Calculated properties

Compound; Space group; System; Method; Remark; Result
zinc blende SiGe; F-43m; C_Si-V_Si associate, an ordered alloy, net spin 1 μB at charge -1 and 0 μB at charge -2; r2SCAN; "the spin is unsure; the same atoms are lower as another defect; such energies were too low in their lab check"; "vertical emission energy for radiative electron capture at charge state -1 0.13 eV; vertical electron photoionization energy of the defect in charge state -2 0.33 eV; vertical emission energy for radiative hole capture at charge state -2 0.44 eV; Franck-Condon photoionization energy for hole release from charge -1 0.65 eV"
gallium mononitride (GaN); -; Ru_i center, net spin 1 μB at charge +1 and 0 μB at charge 0, in a metastable form at charge +1; DD-r2SCAN; "one charge is never the lowest (negative U); the spin is unsure; such values missed their lab check"; "vertical emission energy for radiative electron capture at charge state +1 0.54 eV; vertical electron photoionization energy of the defect in charge state 0 1.59 eV; vertical emission energy for radiative hole capture at charge state 0 2.10 eV; Franck-Condon photoionization energy for hole release from charge +1 3.15 eV"
β-gallium sesquioxide; C2/m; Mg_Ga center, on the Ga site with 6 O neighbours at a mean 2.00 Å, net spin 1 μB at charge 0 and 0 μB at charge -1; DD-r2SCAN; "this level is far from its measurements; such values missed their lab check"; "vertical emission energy for radiative electron capture at charge state 0 2.47 eV; vertical electron photoionization energy of the defect in charge state -1 5.14 eV"
elemental silicon (Si); -; Cd_i center, net spin 1 μB at charge +1 and 0 μB at charge 0, in a metastable form at charge +1; HSE06; "one charge is never the lowest (negative U); such energies were too low in their lab check"; "vertical emission energy for radiative electron capture at charge state +1 0.55 eV; Franck-Condon photoionization energy for hole release from charge +1 0.59 eV"
baddeleyite-type hafnium(IV) oxide; -; Cu_Hf center, net spin 1 μB at charge 0 and 2 μB at charge -1, in a metastable form at charge 0; r2SCAN; "the same atoms are lower as another defect; may be a broken-symmetry spin state; the spin is unsure; such energies were too low in their lab check"; vertical emission energy for radiative electron capture at charge state 0 3.69 eV
m-zirconium(IV) oxide; -; S_O center, on the O site with 3 Zr neighbours at a mean 2.09 Å, net spin 1 μB at charge +3 and 0 μB at charge +2, in a metastable form at charge +2; HISS; "it has rearranged away from the named sites; one charge is never the lowest (negative U); such values missed their lab check"; "vertical emission energy for radiative electron capture at charge state +3 3.46 eV; vertical electron photoionization energy of the defect in charge state +2 5.77 eV"
HfZrO4; Pc; interstitial H, net spin 1 μB at charge 0 and 0 μB at charge -1; DD-r2SCAN; "one charge is never the lowest (negative U); a lower electronic state was found; the host also self-traps holes; such values missed their lab check"; vertical emission energy for radiative hole capture at charge state -1 1.02 eV
alpha-quartz SiO2; P3221; Ir on Si's site, net spin 1 μB at charge +2 and 0 μB at charge +1; r2SCAN; "one charge would lose its carrier to a band; such energies were too low in their lab check"; "vertical emission energy for radiative electron capture at charge state +2 5.89 eV; Franck-Condon photoionization energy for hole release from charge +2 0.72 eV"